Simulation summary

Within a collision-limit estimate on ωB97M-V//PBE0-D3(BJ) with Lindemann falloff, the gas-phase reaction AlH2(MeCp) → AlH(MeCp) + H (remark: not checked against measurements) is found to have a log10 of an upper bound on the rate constant in s⁻¹ (300 °C, in 100 Pa of N2) of -14.4.

Within ωB97M-V/SMD//B3LYP-D4, Si-Si bond cleavage in SiH2F-SiH3 (a cluster model of silicon) by F⁻ in aqueous solution (3 further explicit waters, etchant at 1 mol/L, associative path) (remark: this method missed its lab check; no saddle was found, so a constrained structure stands in for it) is found to have an electronic energy of the first transition state relative to the separated reactants (Si-F forms) of -23.6 kJ/mol and an electronic energy of the third transition state relative to the separated reactants (Si-O forms) of 5.1 kJ/mol.

Within a collision-limit estimate on ωB97M-V//PBE0-D3(BJ), the gas-phase reaction Ge(vinyl)4 → Ge(vinyl)3 + vinyl (remark: not checked against measurements) is found to have a log10 of an upper bound on the high-pressure rate constant in s⁻¹ (200 °C) of -20.1, a log10 of an upper bound on the high-pressure rate constant in s⁻¹ (300 °C) of -13.2 and a log10 of an upper bound on the high-pressure rate constant in s⁻¹ (400 °C) of -8.3.

Within r²SCAN + Boltzmann transport with electron-phonon scattering, IrSn2 [Fm-3m] (remark: this method missed its lab check) is found to have a phonon-limited resistivity at 295 K of 14.8 μΩ cm and an electron mean free path at 295 K, as ρλ over the phonon-limited resistivity of 8.10 nm.

The reaction SnH4(g) + H* → SnH3* + H2(g) (exchange with a surface group; the two bonds swap partners) at a surface Ge atom on H-covered Ge(110) (1.36 nm² cell) was studied in rev-vdW-DF2//r²SCAN+rVV10 (remark: not checked against measurements), where its activation barrier (from the adsorbed state) equals 1.51 eV, its transition-state energy (relative to the separated reactants) equals 1.35 eV and its overall barrier (largest rise from any state to a later one, desorption included) equals 1.51 eV.

Within r²SCAN+rVV10 on rescaled rev-vdW-DF2 geometries, Cl substituting for one Co atom at a depth of 3.0 Å in Co/Si-terminated CoSi(100) (Cl relaxes off the site) (remark: the same calculation in rev-vdW-DF2 missed its lab check on pure metals; the slab may have a lower magnetic state; the clean slab may be magnetic) is found to have a substitution energy (Cl taken from gaseous HCl minus ½ H2, Co returned to ferromagnetic solid Co) of 5.61 eV.

AlN(10-10), with one F on each top Al and one H on each top N, after replacing 2.2 N per nm² by 3 F each (0.93 nm² cell) was studied in r²SCAN+rVV10 (remark: a rebuilt layer, which a real surface needn't reach; from a provisional projection), where its mean ICOHP of the intact back bonds to N before the modification (surface Al bonded to 1 F of the added atoms) equals -5.55 eV and its mean ICOHP of the intact back bonds to N after the modification (surface Al bonded to 1 F of the added atoms) equals -5.80 eV.

gaseous In(SiCl3)Cl2 (name: dichloro(trichlorosilyl)indium) was studied in ωB97M-V//ωB97X-D3(BJ), where its In 5p share of the extra electron's orbital in the relaxed anion equals 31 %, its In 5s share of the extra electron's orbital in the relaxed anion equals 28 %, its Cl 3p share of the extra electron's orbital in the relaxed anion equals 22 %, its Si 3s share of the extra electron's orbital in the relaxed anion equals 6 %, its share of the extra electron's orbital in the relaxed anion that lies outside the free atoms' occupied shells equals 8 % and its root-mean-square radius of the extra electron's orbital in the relaxed anion equals 2.3 Å.